We ran PBE on V3In3N8 (Pm) (biaxially strained by +3.6% in the (001) plane, cell otherwise fixed) (remark: doubtful) and found that its CBM effective mass is 1.89 m_0.

When ZrGeO4 (I-4m2) (P = 8 GPa) is calculated with r²SCAN, the CBM effective mass is 0.60 m_0.

When PtTlRbI6 (F-43m) is calculated with PW91, the CBM effective mass is 0.33 m_0.

When GaB2N2P (P3m1) (using the AlB2N2P cell parameters) is calculated with r²SCAN, the CBM effective mass is 0.42 m_0.

When NbPb2ScO6 (Amm2) is calculated with PBEsol (remark: doubtful), the CBM effective mass is 0.92 m_0.

We ran mBJ on YLaMgO4 (I4mm) and found that its CBM effective mass is 1.06 m_0.

When TaSc3O7 (Cmmm) is calculated with mBJ (remark: doubtful), the CBM effective mass is 0.92 m_0.

When ordered Sn1.5GeSi0.5N4 (Pm) (uniaxial strain ε = -1.5% along [100]) is calculated with RPBE, the CBM effective mass is 0.20 m_0.

When AlGaNP (Cm) (biaxially strained by -3% in the (010) plane, cell otherwise fixed) is calculated with PBE, the CBM effective mass is 0.19 m_0.

We ran PBE on ordered Ge1.5Si1.5N4 (Imm2) (+2.25% shear deformation between [001] and [010]) and found that its CBM effective mass is 0.37 m_0.

When Cd4SeTe3 (Pmm2) (-4.5% biaxial strain in the (100) plane, other dimensions held) is calculated with r2SCAN+rVV10, the CBM effective mass is 0.10 m_0.

When a nanosheet of ordered GaTe0.25Se0.25S0.5 is calculated with PBEsol+D3(BJ), the CBM effective mass is 0.20 m_0.

We ran PBE+D3(BJ) on Sr2KAsBr2 (P-6m2) and found that its CBM effective mass is 0.24 m_0.

When Zr2PbBaO6 (Pmm2) (uniaxial strain ε = -1.5% along [001]) is calculated with r²SCAN, the CBM effective mass is 0.69 m_0.

When ordered Mg0.25Zn0.75S0.75Se0.25 (R3m) is calculated with PBE+D3(BJ), the CBM effective mass is 0.17 m_0.

When ordered InGa0.5Al0.5S3 (R3) is calculated with PBE+D3(BJ), the CBM effective mass is 0.09 m_0.

We ran LDA on Al2ScYO6 (P-3m1) and found that its CBM effective mass is 0.42 m_0.

When ordered MoS0.5SeTe0.5 (P2_1/m) is calculated with vdW-DF-cx, the CBM effective mass is 0.67 m_0.

We ran SCAN on Al2GaAs3 (I-4m2) and found that its CBM effective mass is 0.12 m_0.

We ran LDA on In5Y3N8 (Cmm2) (-2.4% (001) biaxial strain) and found that its CBM effective mass is 0.19 m_0.

When WSSe (P-6m2) (biaxially strained by +2% in the (0001) plane, cell otherwise fixed) is calculated with r²SCAN, the CBM effective mass is 0.42 m_0.

When Al6PAs3Sb2 (Cm) (P = 2 GPa) is calculated with PBE, the CBM effective mass is 0.34 m_0.

When GaB2P3 (I-4m2) is calculated with PBEsol, the CBM effective mass is 0.33 m_0.

We ran PBEsol on cubic ZrOS and found that its CBM effective mass is 0.92 m_0.